Calculated properties

Calculations on HfPdGa [P$\bar{6}$m2] with PBEsol (remark: without LO-TO splitting) yield a highest phonon wavenumber at q = 0 (without LO–TO splitting) of 232 cm-1.
Calculations on ordered Sn$_{0.25}$Si$_{0.75}$ [R3m] with PBEsol (remark: without LO-TO splitting) yield a highest phonon wavenumber at q = 0 (without LO–TO splitting) of 464 cm-1.
Calculations on ordered In$_{0.5}$Sc$_{0.5}$BN$_{2}$ [I$\bar{4}$2m] (at the lattice parameters of InGaB$_{2}$N$_{4}$) with r2SCAN (remark: without LO-TO splitting) yield a highest phonon wavenumber at q = 0 (without LO–TO splitting) of 906 cm-1.
With SevenNet-l3i5 (machine-learned potential), we obtain for Pb$_{3}$SnS$_{4}$ [C2/m] (+0.75% (001) biaxial strain) (remark: without LO-TO splitting) a highest phonon wavenumber at q = 0 (without LO–TO splitting) of 232 cm-1.
With PET-OMAD-S (machine-learned potential), we obtain for TaIrRhAl [I$\bar{4}$m2] (remark: without LO-TO splitting) a highest phonon wavenumber at q = 0 (without LO–TO splitting) of 314 cm-1.
Calculations on CaFI [P4/nmm] with PBEsol (remark: without LO-TO splitting) yield a highest phonon wavenumber at q = 0 (without LO–TO splitting) of 331 cm-1.
With PBEsol, we obtain for ordered Hg$_{0.25}$Cd$_{0.75}$Se$_{0.75}$Te$_{0.25}$ [P3m1] (at the lattice parameters of HgZn$_{3}$Se$_{3}$Te) (remark: without LO-TO splitting) a highest phonon wavenumber at q = 0 (without LO–TO splitting) of 238 cm-1.
Calculations on ScAuO [P4/nmm] with SevenNet-l3i5+D3(BJ) (machine-learned potential) (remark: doubtful: it relaxed to a cell whose proportions differ from the given one's by over 8%; without LO-TO splitting) yield a highest phonon wavenumber at q = 0 (without LO–TO splitting) of 544 cm-1.
Calculations on KSnH [Ama2] (-2% (001) biaxial strain) with LDA (remark: without LO-TO splitting) yield a highest phonon wavenumber at q = 0 (without LO–TO splitting) of 1500 cm-1.
Calculations on InSiCN [P3m1] with PBEsol (remark: without LO-TO splitting) yield a highest phonon wavenumber at q = 0 (without LO–TO splitting) of 803 cm-1.
Calculations on AlB3N4 [P-43m] (at 4 GPa) with PBEsol (remark: without LO-TO splitting) yield a highest phonon wavenumber at q = 0 (without LO–TO splitting) of 1034 cm-1.
Calculations on VN$_{2}$S$_{6}$ [R3] (+2.25% (0001) biaxial strain) with rVV10 (remark: without LO-TO splitting) yield a highest phonon wavenumber at q = 0 (without LO–TO splitting) of 676 cm-1.